{"compound": "Ag2CdSiSe2Te2", "space_group": "C2", "system": "Cu substituting for Cd, 1 in 4", "method": "HSE06", "calculated largest eigenvalue gap in the neighborhood of the Fermi level [eV]": 1.210, "calculated electronic gap between occupied and empty levels [eV]": 0.000}
{"compound": "ReCs3O4", "space_group": "#44", "system": "technetium on the rhenium site (TcRe), 1 in 4", "method": "HSE06", "calculated largest eigenvalue gap in the neighborhood of the Fermi level [eV]": 2.192, "calculated electronic gap between occupied and empty levels [eV]": 2.192}
{"compound": "ZnBeI4", "space_group": "#5", "method": "HISS", "calculated largest eigenvalue gap in the neighborhood of the Fermi level [eV]": 4.573, "calculated electronic gap between occupied and empty levels [eV]": 4.573}
{"compound": "Ga2InAs3", "space_group": "#25", "system": "aluminum on the gallium site (AlGa) (site 1 of 3), 1 in 8", "method": "HSE06", "calculated largest eigenvalue gap in the neighborhood of the Fermi level [eV]": 0.934, "calculated electronic gap between occupied and empty levels [eV]": 0.934}
{"compound": "Sc6ZnGeN8", "space_group": "P-42m", "method": "HSE06", "calculated largest eigenvalue gap in the neighborhood of the Fermi level [eV]": 3.004, "calculated electronic gap between occupied and empty levels [eV]": 3.004}
{"compound": "Zn3SSe2", "space_group": "#156", "system": "tellurium on the sulfur site (TeS) (site 2 of 2), 1 in 8", "method": "HISS", "calculated largest eigenvalue gap in the neighborhood of the Fermi level [eV]": 2.959, "calculated electronic gap between occupied and empty levels [eV]": 2.959}
{"compound": "AuCs4Br3", "space_group": "#65", "method": "DD-RSH-CAM", "calculated largest eigenvalue gap in the neighborhood of the Fermi level [eV]": 5.109, "calculated electronic gap between occupied and empty levels [eV]": 5.109}
{"compound": "Sn2SSe", "space_group": "#160", "system": "neutral tin monovacancy (VSn) (next to 3 Se), 28-atom cell", "method": "rVV10", "remark": "doubtful: it relaxed to a cell whose proportions differ from the given one's by over 8%", "calculated largest eigenvalue gap in the neighborhood of the Fermi level [eV]": 0.280, "calculated electronic gap between occupied and empty levels [eV]": 0.000}